Task: estimate the ωB97M-V/C-PCM//B3LYP-D4 result for the breaking of the Si-C bond by H2O attack on SiF3-CH3 (a molecular model of low-k organosilicate) in aqueous media (associative path, 1 extra explicit water, pure water) (remark: this method missed its lab check).
Answer: Gibbs energy of the intermediate relative to the separated reactants (adduct, 25 °C) 32.3 kJ/mol and Gibbs energy of the second transition state relative to the separated reactants (Si-C breaks and 2 H transfers, 25 °C) 171.8 kJ/mol